DFT results

HSE06@PBE run on ordered Ga0.625Al0.375As (space group P3m1, trigonal), 12% unlike-species pairs, P3m1 ordering finished: calculated E_gap = 1.25 eV
HSE06@PBE run on Ba2PCl (space group R-3m, rhombohedral), +1.5% [1-100] uniaxial strain finished: calculated E_gap = 1.67 eV